First-principles data

compound  symmetry  method  remark  net spin moment [μB/atom]
vacancy-ordered double perovskite cesium titanium iodide  -  DFT-PBE  -  0.0
RbAuSe  Cmme  r2SCAN+rVV10  -  0.0
ThLa<sub>2</sub>O<sub>5</sub>  R-3m  hybrid DFT (HSE06)  -  0.0
RuNiSrB<sub>2</sub>  P4/nmm  DFT (r2SCAN)  the magnetic order is undecided  0.0
Cs2SnS2  C2/m  DFT (r2SCAN)  -  0.0
Y4AuHg3  P4/mmm  DFT (r2SCAN)  -  0.0
ReOs8Ir  R3m  DFT (r2SCAN)  -  0.0
Ir<sub>2</sub>MnHf  Fm-3m  DFT-PBE  -  1.2
MgIn<sub>2</sub>Se<sub>4</sub> (magnesium indium selenide)  C2/m  DFT (r2SCAN)  -  0.0
Sn<sub>3</sub>Ru<sub>5</sub>Mg<sub>2</sub>  C2/m  DFT (r2SCAN)  -  0.0
Zn<sub>5</sub>Ni<sub>3</sub>La<sub>4</sub>  Pm  DFT-PBE  -  0.0
Y2Mg2Ru  I4/mmm  DFT-PBE  -  0.0
Fe<sub>4</sub>MnF<sub>15</sub>  C2/c  r2SCAN+U  -  0.2
CaNH (calcium imide)  P4/nmm  DFT-PBE  -  0.0
Sc<sub>2</sub>SrF<sub>8</sub>  C2/m  DFT (r2SCAN)  -  0.0
GaCsH<sub>4</sub>  F-43m  DFT (r2SCAN)  -  0.0